crystal, symmetry, case, functional, remark, result
strontium germanide Sr₅Ge₃, I4/mcm, "As replacing Ge (AsGe) (9-fold site), 1 in 12", N12, -, electronic density of states near the Fermi level (within about 0.4 eV) 0.502 states/eV per atom
intermetallic Fe₃Co₇, P6̄m2, "Ru replacing Fe (RuFe) (site 1 of 2), 11.1% Ru", PBEsol, doubtful, electronic density of states near the Fermi level (within about 0.4 eV) 1.335 states/eV per atom; spin polarization ratio near the Fermi energy -12.04 %; net magnetic moment of the simulation cell (spin only) 27.41 Bohr magnetons; maximum local spin moment 1.878 Bohr magnetons
intermetallic BaIrNiCu, R3m, "Ag replacing Ir (AgIr), 1 in 8", HSE06, -, electronic density of states near the Fermi level (within about 0.4 eV) 0.319 states/eV per atom
lanthanum yttrium manganese silicide LaYMn₄Si₄, P4/mmm, "neutral antisite Si on the Mn sublattice (SiMn), 30-atom cell", r²SCAN, -, electronic density of states near the Fermi level (within about 0.4 eV) 0.537 states/eV per atom; spin polarization ratio near the Fermi energy -23.41 %; net magnetic moment of the simulation cell (spin only) 25.18 Bohr magnetons; maximum local spin moment 3.059 Bohr magnetons
NiAlGe, F-43m, "Pd substituting for Ni, 1 in 8", HSE06, -, electronic density of states near the Fermi level (within about 0.4 eV) 0.260 states/eV per atom
Ta2PdSe6, C2/m, "neutral Se vacancy (site 2 of 3), 27-atom cell", rVV10, -, electronic density of states near the Fermi level (within about 0.4 eV) 0.249 states/eV per atom
intermetallic VWCr₂, P4/mmm, "Bi replacing W (Bi_W), 1 in 8", r2SCAN+rVV10+SOC, -, electronic density of states near the Fermi level (within about 0.4 eV) 0.717 states/eV per atom
indium copper manganese sulfide In₂CuMnS₄, I4̄2m, -, vdW-DF2, -, electronic density of states near the Fermi level (within about 0.4 eV) 0.356 states/eV per atom; spin polarization ratio near the Fermi energy -54.18 %; maximum local spin moment 4.209 Bohr magnetons
(100) intermetallic IrIn₃ surface, Pnma, 7.5 Å film, PBEsol, -, electronic density of states near the Fermi level (within about 0.4 eV) 0.496 states/eV per atom
intermetallic CoSn₂, I4/mcm, -, r2SCAN+rVV10, -, electronic density of states near the Fermi level (within about 0.4 eV) 0.496 states/eV per atom
TiAuZnGa, Pmmm, "neutral Ga-on-Au antisite, 32-atom cell", PBEsol, -, electronic density of states near the Fermi level (within about 0.4 eV) 0.555 states/eV per atom
Ru₃Mo₂Si₃Ge₂, P2/m, -, vdW-DF-cx, -, electronic density of states near the Fermi level (within about 0.4 eV) 0.628 states/eV per atom
Cu₃SbTe₄, I4̄2m, "neutral antisite Cu on the Sb sublattice (CuSb), 40-atom cell", HSE06, -, electronic density of states near the Fermi level (within about 0.4 eV) 0.310 states/eV per atom
ordered Ta₀.₆Nb₀.₄W, P2/m, -, HSE06, -, electronic density of states near the Fermi level (within about 0.4 eV) 0.682 states/eV per atom
Hf2TiSe4Te2, -, sheet, HISS, doubtful, electronic density of states near the Fermi level (within about 0.4 eV) 0.058 states/eV per atom
intermetallic PtNi₆AgAl₈, Cmmm, "neutral vacant Ni site (VNi) (site 2 of 3), 32-atom cell", v2-sregTM, -, electronic density of states near the Fermi level (within about 0.4 eV) 0.359 states/eV per atom